Compound	System	Functional	Remark	log10 of the pseudo-first-order rate coefficient (s⁻¹) at 200 °C under 100 Pa of the co-reactant	log10 of the pseudo-first-order rate coefficient (s⁻¹) at 300 °C under 100 Pa of the co-reactant	log10 of the pseudo-first-order rate coefficient (s⁻¹) at 400 °C under 100 Pa of the co-reactant
the gas-phase reaction Al(Me-amd)3 + H2O → Al(OH)(Me-amd)2 + HMe-amd	Me-amd: N,N'-dimethylacetamidinato	transition-state theory on PBE0-D3(BJ)	not checked against measurements; the saddle lies below the separated products; the reactants first form a complex; the barrier from the reactants' complex may be much higher	3.9	3.5	3.2
gas-phase reaction RhF3 + H2 → RhHF2 + HF	-	transition-state theory on CCSD(T)//PBE0-D3(BJ)	not checked against measurements; the program warned about an electronic state; oxidative addition wasn't searched	0.4	1.0	1.4
gas-phase reaction SnCp2 + H2O → SnCp(OH) + CpH	-	transition-state theory on ωB97M(2)//PBE0-D3(BJ)	not checked against measurements; the barrier from the reactants' complex may be much higher	-4.2	-3.1	-2.4